N at the Σ3 (112)[1-10] symmetric tilt grain boundary (coherent twin) in bcc Mo, interstitial, 2.74 solute atoms per nm²
functional: LAK + Landauer transport
remark: the same calculation in r2SCAN missed its lab check on pure metals' clean boundaries
solute-induced increase in specific grain boundary resistance: 0.178 fΩ m²
area-specific resistance: 0.844 fΩ m²
mean electron reflection probability: 49.3 %
areal Landauer conductance: 0.5845 ×10¹⁵ S/m²

H-decorated Σ3(112)/[1-10] STGB in fcc-Cu, interstitial, 6.39 solute atoms per nm²
functional: LAK + Landauer transport
remark: the same calculation in r2SCAN missed its lab check on pure metals' clean boundaries; the solute changed the boundary's structure; may not be converged
solute-induced increase in specific grain boundary resistance: 0.189 fΩ m²
area-specific resistance: 0.299 fΩ m²
mean electron reflection probability: 25.2 %
areal Landauer conductance: 0.8423 ×10¹⁵ S/m²

carbon at the Σ7 twist grain boundary on the (0001) plane of hcp ruthenium, interstitial, 2.26 solute atoms per nm²
functional: r2SCAN + Landauer transport
remark: this method missed its lab check on pure metals' clean boundaries; the solute changed the boundary's structure; may not be converged
solute-induced increase in specific grain boundary resistance: -0.044 fΩ m²
area-specific resistance: 0.583 fΩ m²
mean electron reflection probability: 49.6 %
areal Landauer conductance: 0.8505 ×10¹⁵ S/m²

NiAl (CsCl prototype) with Al replaced by Ag at the Σ5 [001](310) STGB, 1.29 solute atoms per nm²
functional: r2SCAN + Landauer transport
remark: this method missed its lab check on pure metals' clean boundaries; may not be converged
solute-induced increase in specific grain boundary resistance: 0.004 fΩ m²
area-specific resistance: 0.579 fΩ m²
mean electron reflection probability: 36.7 %
areal Landauer conductance: 0.6339 ×10¹⁵ S/m²